According to PBE0@PBE, the (010) surface of zirconium disulphide (ZrS2) (space group P21/c) (film 9.5 angstroms in thickness) has an electron affinity of 2.54 eV.
According to r2SCAN, a Ga2AlSb3(11-20) slab (space group P3m1) (film 4.4 angstroms in thickness) has an electron affinity of 3.77 eV.
At the LDA level, a HfSnS4(110) slab (space group Imma) (film 10.4 angstroms in thickness) shows an electron affinity of 5.36 eV.
At the PBE+D3 level, the (0001) surface of β-Si3N4 (space group P63/m) (4.4 Å film) shows an electron affinity of 4.41 eV. In experiments on Si3N4 (amorphous), the electron affinity is 2.1 eV.
At the vdW-DF-cx level, the (010) surface of cadmium monoantimonide (CdSb) (space group Pbca) (film 12.2 angstroms in thickness) shows an electron affinity of 4.08 eV.
According to PBE, the (11-20) surface of PbCdSSe (space group R3m) (4.2 Å film) has an electron affinity of 3.37 eV.
According to PBEsol, the (100) surface of InAl2P2As (space group Imm2) (8.0 Å film) has an electron affinity of 4.22 eV.
According to HSE03, a (0001) film of Sc2O3 (about 7 Å thick) has an electron affinity of 3.01 eV.
At the PBEsol level, a Cd4HgTe5(100) slab (space group I-4) (film 15.4 angstroms in thickness) shows an electron affinity of 4.38 eV.
At the LDA level, the (10-10) surface of wurtzite InSb (space group P63mc) (3.9 Å film) shows an electron affinity of 3.91 eV. When InSb (cubic, F-43m) is measured, the electron affinity is 4.59 eV.
At the WC level, an Al5PAs4(11-20) slab (space group R3m) (film 6.0 angstroms in thickness) shows an electron affinity of 5.09 eV.
At the r2SCAN level, a (0001) film of silicon(IV) oxide (SiO2) (~7 Å thick) shows an electron affinity of 4.71 eV.